First-principles data

Calculations on Fe3IrSc2 (P63/mmc, no. 194) with r2SCAN yield a modulus of rigidity of 74 GPa and an elastic modulus of 186 GPa. With r2SCAN+U, we obtain for paralammerite (cupric arsenate) a modulus of rigidity of 44 GPa and an elastic modulus of 115 GPa. Calculations on Al3LaNi2 (Cmcm, no. 63) with r2SCAN yield a modulus of rigidity of 62 GPa and an elastic modulus of 155 GPa. With r2SCAN+rVV10, we obtain for H8Mg5O9 (P-3m1, no. 164) a modulus of rigidity of 44 GPa and an elastic modulus of 108 GPa. With r2SCAN, we obtain for GeS5Sc5 (C2/m, no. 12) a modulus of rigidity of 58 GPa and an elastic modulus of 142 GPa. Calculations on Br2Se2Th (P-1, no. 2) with r2SCAN+rVV10 yield a modulus of rigidity of 9 GPa and an elastic modulus of 23 GPa. Calculations on Li2TiN2 (P-3m1) with r2SCAN yield a modulus of rigidity of 127 GPa and an elastic modulus of 291 GPa. Calculations on chalcopyrite cadmium silicon diarsenide with r2SCAN yield a modulus of rigidity of 35 GPa and an elastic modulus of 89 GPa. Calculations on GaMg2N4Sb (Pc, no. 7) with r2SCAN yield a modulus of rigidity of 75 GPa and an elastic modulus of 192 GPa. Calculations on CoO7Ra2Si2 (C2/c, no. 15) with r2SCAN+U yield a modulus of rigidity of 32 GPa and an elastic modulus of 85 GPa. Calculations on alpha-pentatantalum trisilicide with r2SCAN yield a modulus of rigidity of 146 GPa and an elastic modulus of 362 GPa. With r2SCAN+rVV10, we obtain for Ca6HfO8 (Fm-3m, no. 225) a modulus of rigidity of 76 GPa and an elastic modulus of 186 GPa.